Calculated properties

Formula & System & Method & Remark & Reaction threshold energy from thermochemistry at 0 K [eV] \\
\hline
gas-phase ion-pair formation e⁻ + Si(nPr)(OMe)2 → Si(OMe)2⁺ + nPr⁻ + e⁻ & - & r2SCAN-D4//ωB97X-D3(BJ) & not checked against measurements & 10.11 \\
reaction SiH₂(OH₂)(g) + e⁻ → SiH(OH₂)(g) + H⁻(g) & - & CCSD(T)//ωB97X-D3(BJ) & not checked against measurements & 2.56 \\
gas-phase ion-pair formation e⁻ + Ru(MeCp)(NH2) → Ru(NH2)⁺ + MeCp⁻ + e⁻ & - & B2GP-PLYP-D3(BJ)//ωB97X-D3(BJ) & not checked against measurements & 10.43 \\
gas-phase dissociative ionization e⁻ + Cu(acac)(NH3) → Cu(NH3) + acac⁺ (rearranged) + 2 e⁻ & acac: acetylacetonato & ωB97M-V//ωB97X-D3(BJ) & not checked against measurements & 12.33 \\
the gas-phase dissociative electron attachment e⁻ + SnFCl2 → SnCl2⁻ + F & - & B2GP-PLYP-D3(BJ)//ωB97X-D3(BJ) & not checked against measurements & 1.21 \\
gas-phase dissociative ionization e⁻ + InMe2Et → InMe2 + C2H5⁺ + 2 e⁻ & - & ωB97M-V//ωB97X-D3(BJ) & not checked against measurements & 10.48 \\
gas-phase dissociative ionization e⁻ + ZnMe2(py) → ZnMe2 + pyridine⁺ + 2 e⁻ & py: pyridine & r2SCAN-D4//ωB97X-D3(BJ) & not checked against measurements & 9.22 \\
gas-phase dissociative electron attachment e⁻ + SnEt3 → SnEt2 + C2H5⁻ & - & PBE0-D3(BJ)//ωB97X-D3(BJ) & not checked against measurements & 1.91 \\
gas-phase dissociative electron attachment e⁻ + Sn(allyl)Cl3 → Sn(allyl)Cl2 + Cl⁻ & - & ωB97M-V//ωB97X-D3(BJ) & not checked against measurements & 0.06 \\
the gas-phase dissociative electron attachment e⁻ + TiCl4(PMe3) → TiCl3(PMe3) + Cl⁻ & - & ωB97M-V//ωB97X-D3(BJ) & not checked against measurements & -0.57 \\
gas-phase ion-pair formation e⁻ + Mg(allyl) → Mg⁺ + allyl⁻ + e⁻ & - & r2SCAN-D4//ωB97X-D3(BJ) & not checked against measurements & 7.81 \\
the gas-phase dissociative ionization e⁻ + MoH3 → MoH2 + H⁺ + 2 e⁻ & - & B2GP-PLYP-D3(BJ)//ωB97X-D3(BJ) & not checked against measurements & 15.95 \\
gas-phase electron-impact dissociative ionization CaF + e⁻ → F⁺ + Ca + 2e⁻ & - & PBE0-D3(BJ)//ωB97X-D3(BJ) & not checked against measurements & 22.95 \\
the gas-phase dissociative ionization e⁻ + PbMe → Pb + CH3⁺ + 2 e⁻ & - & PBE0-D3(BJ)//ωB97X-D3(BJ) & not checked against measurements; an atom's spin-orbit lowering may be too small & 11.58 \\
gas-phase electron-impact dissociative ionization WH₂Cl₃ + e⁻ → Cl⁺ + WH₂Cl₂ + 2e⁻ & - & r2SCAN-D4//ωB97X-D3(BJ) & not checked against measurements; a structure keeps a stray imaginary mode & 16.72 \\
gas-phase electron-impact dissociative ionization IrCl(PF₃) + e⁻ → PF₃⁺ + IrCl + 2e⁻ & - & CCSD(T)//ωB97X-D3(BJ) & not checked against measurements & 13.77 \\
gas-phase electron-impact dissociative ionization IrOCl₂ + e⁻ → O⁺ + IrCl₂ + 2e⁻ & - & CCSD(T)//ωB97X-D3(BJ) & not checked against measurements; a large triples correction & 17.80 \\
reaction TaOF₃(g) + e⁻ → TaOF₂(g) + F⁻(g) & - & B2GP-PLYP-D3(BJ)//ωB97X-D3(BJ) & not checked against measurements & 3.18 \\
the gas-phase dissociative electron attachment e⁻ + ZrCl3(OiPr) → ZrCl3⁻ + OiPr & - & r2SCAN-D4//ωB97X-D3(BJ) & not checked against measurements; a ground state's spin is unsure & 3.66 \\
gas-phase dissociative ionization e⁻ + AsMe2(iPr) → AsMe(iPr) + CH3⁺ + 2 e⁻ & - & r2SCAN-D4//ωB97X-D3(BJ) & not checked against measurements & 12.70 \\
gas-phase dissociative electron attachment e⁻ + ZrF2(NMe2)2 → ZrF(NMe2)2 + F⁻ & - & r2SCAN-D4//ωB97X-D3(BJ) & not checked against measurements & 3.36 \\
the gas-phase ion-pair formation e⁻ + MoF(OH) → MoF⁺ + OH⁻ + e⁻ & - & CCSD(T)//ωB97X-D3(BJ) & not checked against measurements & 10.46 \\
gas-phase ion-pair formation e⁻ + SnH2Et2 → SnH2Et⁻ + C2H5⁺ + e⁻ & - & PBE0-D3(BJ)//ωB97X-D3(BJ) & not checked against measurements & 9.10 \\
W(CO)₄⁻ formation from gaseous W(C₂H₄)(CO)₄ by electron-induced dipolar dissociation with loss of C₂H₄⁺ & - & B2GP-PLYP-D3(BJ)//ωB97X-D3(BJ) & not checked against measurements & 10.09 \\